* B4P3Sb in Amm2: GFN1-xTB (tight binding) transverse speed of sound in a polycrystal 5.284 km/s, elastic Debye temperature 736.2 K